Computed values

Calculations on Ca on Al's site next to interstitial H in alpha-Al2O3 (space group R-3c) (charge +2, C1 symmetry) with r2SCAN meta-GGA yield a bond length H-O (at the defect) of 0.988 Å, a distance H···O (to the nearest acceptor that the defect's H faces) of 1.766 Å and a net spin moment of 2 μB. Calculations on a pair made of the H interstitial and the F interstitial in alpha-quartz silica (charge state 0, C1 symmetry) with PBEsol at r²SCAN's lattice yield a bond length H-O (at the defect, 72-site cell, one k-point) of 0.991 Å, a distance H···O (to the nearest acceptor that the defect's H faces, 72-site cell, one k-point) of 1.96 Å and a bond length F-Si (at the defect, 72-site cell, one k-point) of 1.638 Å. Calculations on a pair made of the H interstitial and Si on the Hf site in zircon-type hafnium silicate (charge state +1, C1 symmetry) with PBEsol at r²SCAN's lattice yield a bond length H-O (at the defect) of 1.033 Å and a distance H···O (to the nearest acceptor that the defect's H faces) of 1.609 Å. With r2SCAN meta-GGA, we obtain for a pair made of the H interstitial and a substitutional Sr impurity at the Zr site in monoclinic zirconia (charge state -1, C1 symmetry) (remark: the structure may be metastable in r2SCAN) a bond length H-O (at the defect) of 0.979 Å, a distance H···O (to the nearest acceptor that the defect's H faces) of 1.804 Å and a net spin moment of 0 μB. Calculations on a pair made of the H interstitial and a substitutional Sc impurity at the Hf site in monoclinic hafnium oxide (charge state 0, C1 symmetry) with PBEsol at r²SCAN's lattice yield a bond length H-O (at the defect) of 1.011 Å and a distance H···O (to the nearest acceptor that the defect's H faces) of 1.71 Å. With r2SCAN meta-GGA, we obtain for a pair made of the H interstitial and a substitutional Sc impurity at the Hf site in ordered Hf₀.₅Zr₀.₅O₂ (space group Pc, no. 7) (polar orthorhombic phase, alternating Hf and Zr (001) layers, charge state +1, C1 symmetry) a bond length H-O (at the defect) of 0.976 Å, a distance H···O (to the nearest acceptor that the defect's H faces) of 1.871 Å and a net spin moment of 1 μB. Calculations on a pair made of the H interstitial and a substitutional Li impurity at the Ga site in monoclinic gallium oxide (q = -1, 4-coordinate Ga site, point group Cs) with HSE06 at r²SCAN's lattice yield a bond length H-O (at the defect) of 0.965 Å, a distance H···O (to the nearest acceptor that the defect's H faces) of 2.266 Å and a mean distance from Li to 2 O neighbours (for the defect's Li) of 1.813 Å.